Computed values

At the DFT-r2SCAN level, Sr3Ag4Si2 [C2/m] shows a formation energy of -0.33 eV/atom.